DFT results

Within rev-vdW-DF2//r2SCAN+rVV10, the reaction O-GaMe2* + NH2 → O-GaMe(CH2)* + NH3 (hydrogen abstraction by a radical; following O-H* + GaMe3 → O-GaMe2* + CH4; the grafted Ga is bonded to one O and one OH of the surface) on (101)-oriented alpha-cristobalite SiO<sub>2</sub> with a silanol number of 4.9 OH/nm2 (all single silanols) (1.63 nm² supercell) (remark: not checked against measurements; no other adsorption site was searched) is found to have a reactant E<sub>ad</sub> (negative for exothermic adsorption) of -0.52 eV.
The reaction SiH2Cl2(g) → SiHCl2* + H* (dissociative adsorption; SiHCl2 goes to the Ge rest atom and H to the Ge adatom) at an adatom and the nearest rest atom (bare Ge and bare Ge) on clean Ge(111)-(2×2) with adatoms (1.66 nm² surface cell) was studied in HSE06-D3(BJ)//r2SCAN+rVV10 (remark: not checked against measurements), where its pre-reaction adsorption energy, negative when bound equals -0.56 eV, its energy of reaction, from isolated reactants to product equals -0.48 eV and its best-site reaction energy, separated reactants to product (best of the sites found) equals -1.12 eV.
The ligand transfer F* + AlH(CH3)2 → H* + AlF(CH3)2, which hands H to a top Zn atom (originally bonded to 4 F and 1 O) on fluorinated (10-10) facet of wurtzite-phase ZnO carrying 11.9 F per square nanometre (1.34 nm² surface cell) was studied in HSE06-D3(BJ)//r2SCAN+rVV10 (remark: not checked against measurements; the surface is metastable, as it has a lower form), where its binding energy of the reactant on the surface before reaction (negative if bound) equals -2.07 eV, its reaction energy from the separated reactants to the separated products equals -0.73 eV, its energy of reaction from the isolated reactants to the adsorbed products, without desorption equals -2.60 eV, its energy to desorb the gaseous product equals 1.87 eV and its overall reaction energy for the lowest-energy surface structure found, separated reactants to separated products equals -0.87 eV.
The reaction H2O(g) → OH* + H* (dissociative adsorption) at the two atoms of the upper terrace's last dimer (bare Si and bare Si) on stepped silicon (001)-(2×1) surface, rebonded SB edge structure, all other surface sites capped by H (4.73 nm² surface cell) was studied in RPBE//r2SCAN+rVV10 (remark: not checked against measurements), where its pre-reaction adsorption energy, negative when bound equals -0.32 eV and its energy of reaction, from isolated reactants to product equals -2.22 eV.
The reaction SiH4(g) + H* → SiH3* + H2(g) (exchange with a surface group; the molecule's Si atom gives one of its own H atoms to the leaving group, and takes the surface's) at a surface C atom at a step's edge on stepped H-terminated 4H-SiC(0001) surface with bilayer-high steps (2.62 nm² surface cell) was studied in r2SCAN+rVV10 (remark: not checked against measurements), where its pre-reaction adsorption energy, negative when bound equals -0.19 eV, its reaction energy from separated reactants to separated products equals 0.38 eV, its energy of reaction from isolated reactants to adsorbed products, before any product desorbs equals 0.36 eV and its desorption energy of the volatile product equals 0.02 eV.
The reaction SiH3CH3(g) → SiH2CH3* + H* (dissociative adsorption) at the two atoms of one dimer (bare Ge and bare Ge) on clean Si<sub>0.75</sub>Ge<sub>0.25</sub>(001)-(2×1) at the in-plane lattice constant of Si (−1.0% strain) (2.36 nm² surface cell) was studied in r2SCAN+rVV10 (remark: not checked against measurements; one random arrangement of the alloy), where its pre-reaction adsorption energy, negative when bound equals -0.55 eV and its energy of reaction, from isolated reactants to product equals -1.68 eV.
The reaction SiH4(g) → SiH3* + H* (dissociative adsorption) at two bonded surface atoms (bare Ge and bare Ge) on otherwise H-covered Si(110) (1.25 nm² cell) was studied in r2SCAN+rVV10 (remark: not checked against measurements), where its pre-reaction adsorption energy, negative when bound equals -0.32 eV and its energy of reaction, from isolated reactants to product equals -1.74 eV.
Within ωB97M-V//r2SCAN+rVV10, the reaction O-H* + SiMe2(NMe2)2 → O-SiMe2(NMe2)* + HNMe2 (first ligand exchange) on hydroxylated monoclinic HfO2(-111), with 2.3 terminal OH and 2.3 bridging OH per nm² (1.31 nm² cell) (remark: not checked against measurements) is found to have a pre-reaction adsorption energy, negative when bound of -1.49 eV and an E(separated products, best site found) − E(separated reactants) of -1.89 eV.
The reaction O-SiMe2(NMe2)* + H2O → O-SiMe2(OH)* + HNMe2 (co-reactant's ligand exchange; following O-H* + SiMe2(NMe2)2 → O-SiMe2(NMe2)* + HNMe2; the grafted Si is bonded to one O of the surface) on hydroxylated α-Al<sub>2</sub>O<sub>3</sub> substrate, (0001) face, bridging OH site density 15.3 nm⁻² (1.37 nm² surface cell) was studied in HSE06-D3(BJ)//r2SCAN+rVV10 (remark: not checked against measurements), where its pre-reaction adsorption energy, negative when bound equals -0.64 eV, its reaction energy from separated reactants to separated products equals -0.33 eV, its E(separated products, best site found) − E(separated reactants) equals -0.49 eV, its energy of reaction from isolated reactants to adsorbed products, before any product desorbs equals -0.89 eV and its desorption energy of the volatile product equals 0.56 eV.
The etch step (*C)3CH + H2O(g) → (*C)3C(OH) + H2(g) (H2O replacing H) on diamond(111), with one H on each top C atom (0.88 nm² surface cell) was studied in r2SCAN+rVV10 (remark: not checked against measurements), where its binding energy of the reactant on the surface before reaction (negative if bound) equals -0.13 eV, its reaction energy from the separated reactants to the separated products equals 0.83 eV, its energy of reaction from the isolated reactants to the adsorbed products, without desorption equals 0.77 eV and its energy to desorb the gaseous product equals 0.06 eV.
The reaction Si2H6(g) → SiH3* + SiH3* (dissociative adsorption; SiH3 goes to the Si atom and SiH3 to the Sn atom) at the two atoms of one dimer (bare Si and bare Sn) on otherwise H-passivated Si(001)-2×1 surface (2.36 nm² surface cell) was studied in rev-vdW-DF2//r2SCAN+rVV10 (remark: not checked against measurements), where its pre-reaction adsorption energy, negative when bound equals -0.50 eV and its best-site reaction energy, separated reactants to product (best of the sites found) equals -1.88 eV.
The etch step (*N)SnF3 + HF(g) → *NH + SnF4(g) (HF breaking the last Sn-N back bond; once the site has reacted with 2 HF; Sn in place of the reacting Si atom; the site also has a dative bond to *NH; the site also has a dative bond to *NH2) on β-Si3N4(0001) with 6.0 NH2 and 6.0 NH per nm² (1.50 nm² cell) was studied in r2SCAN+rVV10 (remark: not checked against measurements), where its initial-state adsorption energy E<sub>ad</sub> (negative for binding) equals -0.76 eV, its reaction energy from separated reactants to separated products equals 1.44 eV, its E(separated products) − E(separated reactants) at the best site found equals 1.31 eV, its ΔE<sub>rxn</sub> from isolated reactants to adsorbed products (before desorption) equals -1.36 eV and its E<sub>des</sub> of the gaseous product equals 2.80 eV.
Within r2SCAN+rVV10, the reaction H2(g) + C2H5* → H* + C2H6(g) (exchange with a surface group; the molecule's H atom bonds to the surface group's C atom, and the rest of the molecule stays on the surface) at a surface Al atom on otherwise H-covered AlN(0001) (H on three top atoms in four, a neighbouring Al bears H, 1.00 nm² cell) (remark: not checked against measurements) is found to have a pre-reaction adsorption energy, negative when bound of -0.39 eV, a reaction energy from separated reactants to separated products of 0.15 eV, an energy of reaction from isolated reactants to adsorbed products, before any product desorbs of -0.17 eV and a desorption energy of the volatile product of 0.32 eV.